Simulation summary

We ran transition-state theory on r2SCAN+rVV10 on the reaction SiH4(g) + Cl* → H* + SiH3Cl(g) (exchange with a surface group; the two bonds swap partners) at a surface Si atom on chlorine-covered silicon (001)-2×1 surface with its in-plane lattice parameter changed by −3.0% (2.22 nm² simulation cell) (remark: not checked against measurements) and found that its log10 of the reaction rate per free site in s⁻¹ from the gas at 1 Torr and 400 °C is -9.2, its log10 of the reaction rate per free site in s⁻¹ from the gas at 1 Torr and 600 °C is -6.4, its log10 of the reaction rate per free site in s⁻¹ from the gas at 1 Torr and 800 °C is -4.6 and its log10 of the reaction rate per free site in s⁻¹ from the gas at 1 Torr and 1000 °C is -3.3. We ran transition-state theory on ωB97M-V//r2SCAN+rVV10 with a CCSD(T) cluster correction on the reaction O-GaMe2* + NH3 → O-GaMe(NH2)* + CH4 (co-reactant's ligand exchange; following O-H* + GaMe3 → O-GaMe2* + CH4; the grafted Ga is bonded to one O and one OH of the surface) on low-cristobalite SiO2(101) with 4.9 single silanol groups per square nanometre (1.63 nm² simulation cell) (remark: r2SCAN+rVV10 missed its lab check on barriers) and found that its log10 of the reaction rate per free site in s⁻¹ from the gas at 1 Torr and 300 °C is -2.9, its log10 of the reaction rate per free site in s⁻¹ from the gas at 1 Torr and 400 °C is -2.2, its log10 of the surface reaction rate constant in s⁻¹, starting from the adsorbed state, at 100 °C is -7.9, its log10 of the surface reaction rate constant in s⁻¹, starting from the adsorbed state, at 200 °C is -3.9, its log10 of the surface reaction rate constant in s⁻¹, starting from the adsorbed state, at 300 °C is -1.2 and its log10 of the surface reaction rate constant in s⁻¹, starting from the adsorbed state, at 400 °C is 0.6. When the etch step (*N)2SiF2 + H(g) → (*N)SiF2• + *NH (H• breaking the Si-N back bond, from the N side; once the site has reacted with 1 HF; the site also has a dative bond to *NH2) on β-Si3N4(0001) with 6.0 NH2 and 6.0 NH per nm² (1.50 nm² cell) is calculated with transition-state theory on RPBE//r2SCAN+rVV10 (remark: r2SCAN+rVV10 missed its lab check on barriers; semilocal DFT tends to lower or remove radicals' barriers), the log10 of the reaction rate per free site (s⁻¹) from the gas at 1 Torr and 25 °C is -7.5, the log10 of the reaction rate per free site (s⁻¹) from the gas at 1 Torr and 250 °C is -2.3 and the log10 of the reaction rate per free site (s⁻¹) from the gas at 1 Torr and 600 °C is 0.5. When the etch step CCl4(g) → CCl3 (near the surface, with no covalent bond to it) + Cl (on 2 Hf), where the CCl3 is held as a cation (CCl4 breaking its C-Cl bond) on clean (001)-oriented slab of monoclinic HfO2 (in-plane supercell area: 1.06 nm2) is calculated with transition-state theory on rev-vdW-DF2//r2SCAN+rVV10 (remark: not checked against measurements; the surface is metastable, as it has a lower form), the log10 of the reaction rate per free site (s⁻¹) from the gas at 1 Torr and 25 °C is 0.4, the log10 of the reaction rate per free site (s⁻¹) from the gas at 1 Torr and 250 °C is 1.0, the log10 of the reaction rate per free site (s⁻¹) from the gas at 1 Torr and 600 °C is 1.6, the log10 of the surface reaction rate constant in s⁻¹ at 25 °C, from the adsorbed state is 3.9, the log10 of the surface reaction rate constant in s⁻¹ at 250 °C, from the adsorbed state is 7.7 and the log10 of the surface reaction rate constant in s⁻¹ at 600 °C, from the adsorbed state is 9.7. When the etch step (*Ge)2(*SiCl)GeCl + HCl(g) → (*Ge)2GeCl2 + *SiHCl (HCl breaking the Ge-Si dimer bond) on Si0.5Ge0.5(100)-2×1 with one Cl saturating the dangling bond of each dimer atom (initial d(Ge–Cl) = 2.16 Å, d(Ge–Ge) = 2.44 and 2.45 Å, d(Ge–Si) = 2.47 Å at the reacting Ge, 2.47 Å bond cleaved, 1.22 nm² supercell) is calculated with transition-state theory on HSE06-D3(BJ)//r2SCAN+rVV10 with a ωB97M-V cluster correction (remark: r2SCAN+rVV10 missed its lab check on barriers; one random arrangement of the alloy), the log10 of the reaction rate per free site in s⁻¹ from the gas phase at 1 Torr and 25 °C is -27.0, the log10 of the reaction rate per free site in s⁻¹ from the gas phase at 1 Torr and 250 °C is -14.2, the log10 of the reaction rate per free site in s⁻¹ from the gas phase at 1 Torr and 600 °C is -7.3 and the log10 k (k in s⁻¹, reaction from the adsorbed state, 25 °C) is -20.3. When the reaction SiH4(g) + H* → SiH3* + H2(g) (exchange with a surface group; the molecule's Si atom gives one of its own H atoms to the leaving group, and takes the surface's) at a surface Ge atom on H-terminated Ge(111) (1.25 nm² simulation cell) is calculated with transition-state theory on ωB97M-V//r2SCAN+rVV10 with a CCSD(T) cluster correction (remark: not checked against measurements), the log10 of the reaction rate per free site in s⁻¹ from the gas at 1 Torr and 300 °C is -15.4, the log10 of the reaction rate per free site in s⁻¹ from the gas at 1 Torr and 400 °C is -12.3 and the log10 of the reaction rate per free site in s⁻¹ from the gas at 1 Torr and 500 °C is -9.9. When the etch step CH2F2(g) → CH2F (on 1 Mg and 1 O) + F (on 1 Mg) (CH2F2 breaking its C-F bond) on (100) face of MgO with no preadsorbed species (lateral cell size: 1.41 nm²) is calculated with transition-state theory on r2SCAN+rVV10 (remark: not checked against measurements), the log10 of the reaction rate per free site in s⁻¹ from the gas phase at 1 Torr and 25 °C is -29.8, the log10 of the reaction rate per free site in s⁻¹ from the gas phase at 1 Torr and 250 °C is -16.2, the log10 of the reaction rate per free site in s⁻¹ from the gas phase at 1 Torr and 600 °C is -8.8, the log10 k (k in s⁻¹, reaction from the adsorbed state, 25 °C) is -25.8, the log10 k (k in s⁻¹, reaction from the adsorbed state, 250 °C) is -9.4 and the log10 k (k in s⁻¹, reaction from the adsorbed state, 600 °C) is -0.7. We ran transition-state theory on rev-vdW-DF2//r2SCAN+rVV10 on the etch step F2(g) → F (near the surface, with no covalent bond to it) + F (on 1 B) (F2 breaking its F-F bond) on monolayer h-BN (lateral cell size: 1.35 nm²) (remark: not checked against measurements; a spin crossing wasn't calculated) and found that its log10 of the reaction rate per free site in s⁻¹ from the gas phase at 1 Torr and 600 °C is 4.7, its log10 k (k in s⁻¹, reaction from the adsorbed state, 25 °C) is 10.1, its log10 k (k in s⁻¹, reaction from the adsorbed state, 250 °C) is 11.2 and its log10 k (k in s⁻¹, reaction from the adsorbed state, 600 °C) is 11.9. We ran transition-state theory on HSE06-D3(BJ)//r2SCAN+rVV10 on the reaction N2H4(g) → NH2* + NH2* (dissociative adsorption; NH2 goes to the N rest atom and NH2 to the Ga adatom) at an adatom and the nearest rest atom (bare Ga and bare N) on GaN (000-1) surface, 2×2, Ga adatoms, otherwise adsorbate-free (1.05 nm² simulation cell) (remark: r2SCAN+rVV10 missed its lab check on barriers) and found that its log10 of the reaction rate per free site in s⁻¹ from the gas at 1 Torr and 700 °C is 3.0, its log10 of the reaction rate per free site in s⁻¹ from the gas at 1 Torr and 900 °C is 2.8, its log10 of the reaction rate per free site in s⁻¹ from the gas at 1 Torr and 1100 °C is 2.7, its log10 of the surface reaction rate constant in s⁻¹, starting from the adsorbed state, at 700 °C is 4.9, its log10 of the surface reaction rate constant in s⁻¹, starting from the adsorbed state, at 900 °C is 6.3 and its log10 of the surface reaction rate constant in s⁻¹, starting from the adsorbed state, at 1100 °C is 7.3. When the reaction PH3(g) + H* → PH2* + H2(g) (exchange with a surface group; the two bonds swap partners) at a surface Si atom on H-covered Si(001)-2×1, with one C atom just under the site (2.36 nm² cell) is calculated with transition-state theory on RPBE//r2SCAN+rVV10 (remark: not checked against measurements), the log10 of the reaction rate per free site in s⁻¹ from the gas at 1 Torr and 400 °C is -14.4, the log10 of the reaction rate per free site in s⁻¹ from the gas at 1 Torr and 600 °C is -10.4, the log10 of the reaction rate per free site in s⁻¹ from the gas at 1 Torr and 800 °C is -7.8 and the log10 of the reaction rate per free site in s⁻¹ from the gas at 1 Torr and 1000 °C is -6.0. When the reaction O-ZnEt* + H2O → O-Zn(OH)* + C2H6 (co-reactant's ligand exchange; following O-H* + ZnEt2 → O-ZnEt* + C2H6; the grafted Zn is bonded to two O of the surface) on amorphous InGaZnO4 with 6.9 OH per nm² (1.16 nm² cell) is calculated with transition-state theory on ωB97M-V//r2SCAN+rVV10 (remark: r2SCAN+rVV10 missed its lab check on barriers; one patch of a glass that a learned potential made; the barrier may be largely the molecule's release from another site), the log10 of the reaction rate per free site in s⁻¹ from the gas at 1 Torr and 200 °C is -4.4, the log10 of the reaction rate per free site in s⁻¹ from the gas at 1 Torr and 300 °C is -3.6, the log10 of the reaction rate per free site in s⁻¹ from the gas at 1 Torr and 400 °C is -3.0, the log10 of the surface reaction rate constant in s⁻¹, starting from the adsorbed state, at 100 °C is -5.7, the log10 of the surface reaction rate constant in s⁻¹, starting from the adsorbed state, at 200 °C is -2.0 and the log10 of the surface reaction rate constant in s⁻¹, starting from the adsorbed state, at 300 °C is 0.4. We ran transition-state theory on r2SCAN+rVV10 on the reaction BH3(g) → BH2* + H* (dissociative adsorption; BH2 goes to the Ge atom and H to the Sn atom) at neighbouring atoms of two dimers in one row (bare Ge and bare Sn) on 2×1-reconstructed clean Ge(001) (2.56 nm² simulation cell) (remark: this method missed its lab check on barriers; a higher saddle may lie on the way) and found that its log10 of the reaction rate per free site in s⁻¹ from the gas at 1 Torr and 500 °C is 5.0, its log10 of the surface reaction rate constant in s⁻¹, starting from the adsorbed state, at 300 °C is 4.3, its log10 of the surface reaction rate constant in s⁻¹, starting from the adsorbed state, at 400 °C is 5.6 and its log10 of the surface reaction rate constant in s⁻¹, starting from the adsorbed state, at 500 °C is 6.6.